G0W0@r2SCAN predicts that CdI2-type HfSe2 has an electrons' onset of fast impact ionisation by G0W0 of 5.25 eV, a calculated band gap by G0W0, as the ionisation rates use it of 1.49 eV, a holes' onset of fast impact ionisation by G0W0 of 3.8 eV and a lifetime of electrons 15 eV above the conduction bottom by G0W0 of 0.55 fs. As measured, HfSe2 (P-3m1) has a band gap of 1.1 eV.